First-principles data

Pt2Pd2GeSi3 in Pm, Bi substituting for Si (site 3 of 3), under -1.6% of biaxial strain in the (001) plane (on the ordered crystal's own axes), 8.33% Bi by PBE => density of states within about 0.4 eV of the Fermi level 0.319 states/eV per atom
Si3GeSn2 in P3m1, (11-20) face, 8.4 Å film, hydrogen-capped by HSE06 => calculated band gap 1.82 eV